Crystal  Space group  Case  Theory  DOS near E_F (about ±0.2 eV) [states/eV per atom]
Ni2B  P63/mmc  in the Pt2B lattice  r2SCAN  0.637
Ga2Al2N3P  P3m1  -  HSE06  0.022